Computed values

Within Boltzmann equation in the hybrid HSE06, orthorhombic potassium cuprate(III) (KCuO2) (#63) (temperature: 300) is found to have a mean lattice thermal conductivity at 300 K by the Boltzmann equation in HSE06 of 6.53 W/(m K), a lattice thermal conductivity in HSE06 at 300 K in the worst direction of 1.82 W/(m K), a ratio of the lattice thermal conductivity in HSE06 at 300 K in the best direction to that in the worst of 8.2, a mean width of the phonons, as a share of their frequency, in HSE06 at 300 K of 2.7 % and a share of the lattice thermal conductivity that is tunnelling between modes at 300 K by the Boltzmann equation in HSE06 of 4.74 %.
Within r2SCAN meta-GGA, tetragonal MnCoZn2 (#139) is found to have a calculated band gap of 0.00 eV.
elpasolite Cs2NaLaF6 (Fm-3m) was studied in r2SCAN meta-GGA, where its net magnetic moment equals 0.00 μB per atom.
Within r2SCAN meta-GGA, the (01-12) surface of rhombohedral Sn6ON7 (#160) is found to have a surface energy of 0.92 J/m².
TiTaO4 (Cmm2) was studied in r2SCAN meta-GGA (remark: the magnetic order is undecided), where its net magnetic moment equals 0.17 μB per atom.
FeZnGa2 (P42/mnm) (double counting: fixed, bands: r2scan, kelvin: 600) was studied in r2SCAN+DMFT at 600 K with a fixed double counting, where its resistivity's change with a tenth of the assumed scattering rate equals 35 % and its paramagnet's electronic thermal conductivity at 600 K by DMFT equals 5.4 W/(m K).
Within r2SCAN meta-GGA, hexagonal InGaO3 (temperature: 300) is found to have a lattice thermal conductivity in its best direction at 300 K by the Boltzmann equation in r2SCAN of 24.59 W/(m K), a mean lattice thermal conductivity with one isotope of each element at 300 K by the Boltzmann equation in r2SCAN of 23.85 W/(m K), a share of the heat-carrying phonons' scattering that is by four-phonon collisions at 300 K by the Boltzmann equation in r2SCAN of 3.8 %, a free path beyond which half of the heat is carried at 300 K by the Boltzmann equation in r2SCAN of 114.7 nm, a lattice thermal conductivity along a at 300 K by the Boltzmann equation in r2SCAN of 24.59 W/(m K) and a lattice thermal conductivity along b at 300 K by the Boltzmann equation in r2SCAN of 24.59 W/(m K).
Within Meep, on r2SCAN with the gap of HSE06, monoclinic LiSrAlSb2 (#10) is found to have a wire-grid extinction ratio at 365 nm of 42.5 dB and a wire-grid transmittance at 365 nm of 60 %.
Within DFT (PBEsol), trigonal NaLaAl4Si4 (#164) is found to have a volume of 21.3 Å³ per atom.
monoclinic Cs2SrSnO3 (#11) was studied in r2SCAN meta-GGA, where its shear modulus equals 14 GPa and its Young's modulus equals 37 GPa.
Within HSE06 hybrid DFT, orthorhombic CsAg2TaTe4 (#40) is found to have a calculated band gap of 2.01 eV.
Within r2SCAN meta-GGA, the (20-21) surface of hexagonal RuOs3 (#194) is found to have a surface energy of 3.60 J/m².
Within HSE06 with spin-orbit coupling where it matters, over all directions, rhombohedral TlBa2NbO6 (#148) (carriers: electrons) is found to have a mean electron effective mass of 0.36 electron masses.
Within r2SCAN meta-GGA, rhombohedral K3AgWMo3O12 (#166) is found to have a volume of 12.0 Å³ per atom.
The (100) surface of tetragonal tritin tetroxide (Sn3O4) (#135) was studied in r2SCAN meta-GGA, where its surface energy equals 0.32 J/m².
GaSb (Pbcm) was studied in r2SCAN+rVV10, where its formation energy equals 0.01 eV per atom. As measured, GaSb (F-43m) has a formation enthalpy of -41.8 kJ/mol (298 K).
Within r2SCAN+U, cubic KTaSb2O6 (#205) is found to have a bulk modulus of 80 GPa.
Within HSE06 hybrid DFT, bismuthinite (bismuth sulfide) is found to have a calculated least direct gap of 2.00 eV. Measurements on Bi2S3 (Pnma) find a smallest direct gap of 1.7 eV (electrodeposited film).
Within Boltzmann equation in the hybrid HSE06, orthorhombic HfSnO4 (#18) is found to have a share of the lattice thermal conductivity that is tunnelling between modes at 300 K by the Boltzmann equation in HSE06 of 1.95 %, a ratio of the best direction's lattice thermal conductivity to the worst's at 300 K by the Boltzmann equation in HSE06 of 1.62, a lattice thermal conductivity in HSE06 at 300 K in the worst direction of 9.90 W/(m K), a mean width of the phonons, as a share of their frequency, at 300 K by the Boltzmann equation in HSE06 of 1.12 % and a mean lattice thermal conductivity at 300 K by the Boltzmann equation in HSE06 of 13.77 W/(m K).
Within phonons at Γ and the response to a field (r2SCAN), zinc-blende gallium arsenide (temperature: 300, bands: hse06, carriers: electrons, doping: 18) is found to have a static permittivity, as AMSET was given it of 13.6 and a polar phonon's effective energy of 36 meV.
Within HSE06 hybrid DFT, rhombohedral beryllium silicon nitride (BeSiN2) (#160) is found to have a calculated least direct gap of 4.53 eV.
Within r2SCAN+rVV10, the (010) surface of orthorhombic Bi(CO3)F (#38) is found to have a surface energy of 0.55 J/m².
LiCu2Bi9 (P3m1) was studied in r2SCAN+rVV10, where its volume equals 30.0 Å³ per atom.
Within r2SCAN meta-GGA, CsLi2Tl2ScF8 (P-3m1) is found to have a density of 5.39 g/cm³, an energy above competing phases of 39 meV/atom and a cohesive energy of 4.45 eV/atom.
Within r2SCAN meta-GGA, the (103) surface of Ir3AlGe3 (P41212) (remark: may be polar) is found to have a surface energy of 1.55 J/m².
Within r2SCAN meta-GGA, triclinic Be6Ge2SiO12 (#2) is found to have a volume of 9.3 Å³ per atom.
The (111) surface of HfTaAl6 (P4/mmm) was studied in r2SCAN meta-GGA, where its surface energy equals 1.88 J/m².
The (331) surface of cubic cobalt (Co) (#225) was studied in r2SCAN meta-GGA, where its surface energy equals 2.72 J/m². As measured, Co (Fm-3m) has a mean surface energy of 1.95 J/m² (solid-vapour, near melting point).
trigonal Be3PoTe2 (#156) was studied in HSE06 hybrid DFT, where its calculated least direct gap equals 3.33 eV.
Within r2SCAN meta-GGA, TiPt6Sn (P4/mmm) (no spin) is found to have a density of 17.68 g/cm³, a cohesive energy of 5.88 eV/atom and a states at Fermi level of 0.262 per eV per atom.
Within r2SCAN meta-GGA, Zr2Co6B (Fm-3m) is found to have a bulk modulus of 210 GPa.
cubic AgSe (#205) (temperature: 300, bands: hse06, carriers: holes, doping: 19) was studied in AMSET without the carriers' screening of phonons (r2SCAN's bands fitted to HSE06's, with spin-orbit coupling), where its mobility of holes at 300 K by AMSET equals 7 cm²/(V s), its mobility of holes at 300 K by AMSET along the second-best axis equals 7 cm²/(V s), its share of polar phonons in the pure crystal's scattering of holes at 300 K equals 67 %, its rate at which polar phonons scatter holes in the pure crystal at 300 K equals 82.1 per ps, its mobility with 10¹⁹ holes per cm³ at 300 K by AMSET equals 5 cm²/(V s) and its conductivity with 10¹⁹ holes per cm³ at 300 K by AMSET equals 8 S/cm.